First-principles data

1. Li7Cu3AlGe4 (lithium copper aluminum germanide) (P-43m): r2SCAN+rVV10 shear modulus 47 GPa, Young's modulus 113 GPa
2. Cs2NaSbF6 (Fm-3m): r2SCAN shear modulus 20 GPa, Young's modulus 50 GPa
3. Rb-Ba-Cu compound Rb2BaCu (P-3m1): r2SCAN shear modulus 2 GPa, Young's modulus 6 GPa
4. SrCa2Sn3N6 (strontium calcium tin nitride) (P-3m1): r2SCAN+rVV10 shear modulus 98 GPa, Young's modulus 243 GPa
5. V11ReSi4 (vanadium rhenium silicide) (I-42m): r2SCAN shear modulus 103 GPa, Young's modulus 268 GPa
6. HfAu2 (P6222): r2SCAN shear modulus 61 GPa, Young's modulus 163 GPa
7. calcium gallate (P2_12_12_1): PBEsol shear modulus 57 GPa, Young's modulus 146 GPa
8. La-Pd-Au-Hg compound LaPd4Au7Hg (Imm2): r2SCAN shear modulus 31 GPa, Young's modulus 85 GPa
9. WBSe3 (R3m): r2SCAN+rVV10 shear modulus 39 GPa, Young's modulus 95 GPa
10. Ba-Zn-Bi compound BaZnBi2 (I4/mmm): r2SCAN shear modulus 21 GPa, Young's modulus 53 GPa
11. alpha-mercurous molybdate: r2SCAN shear modulus 18 GPa, Young's modulus 49 GPa
12. Cu4Si2SeS5 (P1): r2SCAN shear modulus 38 GPa, Young's modulus 98 GPa
13. Cd3InS4 (cadmium indium sulfide) (I-42m): PBEsol shear modulus 11 GPa, Young's modulus 30 GPa
14. Au-Be compound Au2Be (I4/mmm): LDA shear modulus 39 GPa, Young's modulus 110 GPa
15. Tl4TiO4 (thallium titanium oxide) (Pnma): r2SCAN+rVV10 shear modulus 9.4 GPa, Young's modulus 21.4 GPa
16. In2Ga3O7 (indium gallium oxide) (P6_3/mmc): r2SCAN shear modulus 53 GPa, Young's modulus 139 GPa